Simulation summary

Crystal  Symmetry  System  Method  Remark  Result
SiCl4 at Ni-terminated Ni2Si(100) (δ phase, b < a < c axis convention) precovered by 15.3 Si per nm²  -  1.05 nm² cell  optB88-vdW//rev-vdW-DF2  the same calculation in rev-vdW-DF2 missed its lab check on clean surfaces  adsorption energy, with more negative values meaning stronger binding -0.60 eV
zinc-blende SiGe  F-43m, No. 216  P-P pair (P_Ge–P_Si), an ordered alloy, charge +1, spin 1/2, about C3v symmetry, nucleus: Si with 4 Ge at 2.40 Å, 7.95 Å from the atom with the most spin, mean of 3 alike  PBEsol on HSE06 geometries  -  Voronoi spin population of the atom 0.016 electrons
bare InAs(110)  -  band of the Hf-Cl stretch of Cl bonded to Hf (the lower in wavenumber of 2 such; one mode per cell) at the reacting site after the step HfCl4 → HfCl3* + Cl*, 1.6 nm² cell  rev-vdW-DF2  the product may have lower forms  mean internuclear distance r of the bonds taking part in the stretch 2.340 Å
wurtzite aluminum nitride  -  Li-Mg pair (Li_Al–Mg_Al), charge 0, spin 3/2, about Cs symmetry, nucleus: Mg with 4 N at 2.00 to 2.08 Å, part of the defect, 2.08 Å from the atom with the most spin  PBEsol on HSE06 geometries  -  magnesium-25 quadrupole coupling constant eQV_zz/h 9.63 MHz; Voronoi spin population of the atom 0.013 electrons
wurtzite gallium nitride  P63mc, No. 186  Ru at the Ga position, charge -1, spin 2, about Cs symmetry, nucleus: Ga with 4 N at 1.91 to 1.96 Å, 3.22 Å from the atom with the most spin, mean of 4 alike  HSE  the ground state is unsure  ⁶⁹Ga quadrupolar coupling constant CQ -11.0 MHz; η 0.17; Voronoi spin population of the atom 0.016 electrons; s contribution to the site's PAW-sphere spin magnetisation 0.003 electrons; Np↑ − Np↓ in the atom's PAW sphere 0.004 electrons; d-projected spin magnetization within the atom's PAW sphere 0.005 electrons
(111) face of bare iridium  -  ordered monolayer of the alkyne C12H5F17 (R-C≡CH → RCC* + ½ H2, R = 1H,1H,2H,2H-perfluorodecyl), 2.62 molecules per nm², 1 per cell  rev-vdW-DF2  this kind of calculation missed its lab check  adlayer thickness from the outermost atom of the uncoated surface to that of the adsorbates, disregarding hydrogen 11.4 Å
rutile tin dioxide  -  Ru interstitial, in the lowest form on its migration path  GGA-PBEsol  a rival form or path lies close; the supercell may bias an open shell's anisotropy; not checked against measurements  lowest principal value of the defect elastic dipole, q = +2, Fermi energy at the valence-band maximum (expansion positive) 7.2 eV; intermediate principal component of the defect elastic dipole in charge state +2, Fermi energy at the valence-band maximum, positive for a defect that expands the host 10.2 eV; highest elastic dipole principal value for the defect with charge +2, Fermi level at the top of the valence band (expansion positive) 22.9 eV
the reaction Mo((CH3)3CN)2(N(CH3)2)2* → Mo((CH3)3CN)(N(CH3)2)2* + (CH3)3CN* on Mo(321) precovered with 5.4 Si per nm²  -  1.67 nm² cell  harmonic transition-state theory on RPBE//rev-vdW-DF2  may be too fast, as any rise to the separated fragments isn't counted; the reactant is unbound in this method, so this means little  log10 kf(200 °C) in s⁻¹ 8.6; log10 kf(300 °C) in s⁻¹ 9.4; log10 kf(400 °C) in s⁻¹ 10.1
β-gallium oxide  -  Al-Be pair (Al_Ga–Be_Ga), charge 0, spin 1/2, on the Ga site with 4 O at a mean 1.84 Å and the Ga site with 6 O at a mean 2.00 Å, about C1 symmetry, nucleus: Ga with 6 O at 1.92 to 2.08 Å, 2.08 Å from the atom with the most spin, the higher in isotropic coupling's size of 2 such  PBEsol on HSE06 geometries  the isotropic part lacks core polarization  isotropic hf interaction constant a of ⁶⁹Ga -56.5 MHz; ⁶⁹Ga anisotropic hyperfine parameter b (A∥ = a + 2b) -0.91 MHz
the reaction Cu(P(CH3)3)(acac)* → Cu(acac)* + P(CH3)3* on Al-terminated θ-CuAl2(001) precovered with 5.5 CH3 per nm²  -  1.83 nm² cell, acac: acetylacetonate  r²SCAN+rVV10//rev-vdW-DF2  the same calculation in rev-vdW-DF2 missed its lab check on clean surfaces' barriers; the surface itself rearranges; the layer rearranges into a higher form than its reference, and a lower one may exist; it may split as it lands; the saddle has no imaginary mode on a rigid slab; further bonds break past the saddle  activation barrier relative to the adsorbed reactant 1.43 eV
clean (111) surface of aluminum  -  W atom (in F5W; bonded to 5 F, and to Al of the surface) of the adsorbed product of the step WF6 → WF5* + F*, coverage 0.91 per nm²  r²SCAN ΔSCF on r²SCAN+rVV10 geometries  its lab check passed, but had no case like this; its calibration, in a metal, may not carry over; the product may have lower forms; less sure for a transition metal in a compound  W 4f7/2 core-level binding energy (CLBE, Fermi-level reference, aligned to one measured peak) 32.81 eV
oxygen-vacancy–fluorine complex near the interface of an amorphous HfO2 film on amorphous SiO2  -  2.7 Å into the amorphous HfO2 from interface 1  HSE  one site in one model; includes a wider rearrangement of the stack; not checked against measurements  binding energy of F relative to interstitial F at 4.7 Å into the amorphous HfO2, positive for bound, EF at the a-HfO2 CBM 0.53 eV
fluorinated α-Al2O3(0001), with 15.3 F per nm²  -  ligand transfer F* + BI3 → I* + BFI2, which hands I to a top Al atom (originally bonded to 3 O and 3 F), 1.37 nm² cell  transition-state theory on ωB97M-V//r²SCAN+rVV10  r2SCAN+rVV10 missed its lab check on barriers; a surface atom is also pulled from its site  log10 of the pseudo-first-order rate constant in s⁻¹ per free site, from the gas at 1 Torr and 150 °C -27.8; log10 of the pseudo-first-order rate constant in s⁻¹ per free site, from the gas at 1 Torr and 250 °C -22.3; log10 of the pseudo-first-order rate constant in s⁻¹ per free site, from the gas at 1 Torr and 350 °C -18.6; log10 of the unimolecular rate constant in s⁻¹ at 150 °C, adsorbed state to transition state -20.3; log10 of the unimolecular rate constant in s⁻¹ at 250 °C, adsorbed state to transition state -13.9; log10 of the unimolecular rate constant in s⁻¹ at 350 °C, adsorbed state to transition state -9.6
ferroelectric orthorhombic hafnium oxide  -  Sc at the Hf position, charge +1, spin 1, about C1 symmetry, nucleus: O with 3 Hf at 2.03 to 2.23 Å, 2.57 Å from the atom with the most spin  HSE  a lower, rearranged state exists; the electron may be partly the host's own  Np↑ − Np↓ in the atom's PAW sphere 0.083 electrons
silanol-terminated SiO2 (α-cristobalite, (101) face) with 4.9 single ≡Si–OH sites per nm²  -  O atom (in C6H13O3V; bonded to C and V) of the adsorbed product of the step O-VO(OiPr)2* + H → O-VO(OiPr)(OCMe2)* + H2 (earlier: VO(OiPr)3 binds at O-H and loses OiPr as iPrOH), coverage 0.61 per nm²  PBEsol ΔSCF on r²SCAN+rVV10 geometries  not checked against measurements; the product may have lower forms; less sure, as electrons probably drifted into a level that the hole pulls down  core-level O 1s binding-energy shift (relative to O bonded to C and V in gaseous VO(OiPr)3) 1.12 eV
Al2O3/Al0.25Ga0.75N(0001) interface with a nearby nitrogen vacancy  -  6.1 Å into the Al0.25Ga0.75N from interface 2, the N face, (000-1), of Al0.25Ga0.75N against Al2O3, at a site bonded to 4 Ga  HSE  one site in one model; not converged with the cell's size; this method missed its lab check  thermodynamic charge-state transition energy (+3/+1) from the valence band top of Al0.25Ga0.75N 0.99 eV; thermodynamic transition level (+3/+1), energy below the conduction band edge of Al0.25Ga0.75N 2.73 eV; defect level (+3/+1) above EV of a-Al2O3 2.04 eV; trap level (+3/+1) below EC of a-Al2O3 3.40 eV